Calculated properties

Compound  Space group  Case  Method  Remark  Result
beta′-molybdenum trioxide  P21/c, monoclinic  Cd_Mo defect (4-fold site), 1 out of 8  HSE06  -  calculated gap between filled and empty levels 0.773 eV; net spin moment of the cell 4 μB; largest spin moment on one atom 1.161 μB
Ca2ZnGa7  P-4m2, tetragonal  neutral V_Ca defect, relative to the pure elements, supercell of 30 atoms  LDA  doubtful: it includes the strain energy of another functional's geometry  defect formation energy 2.95 eV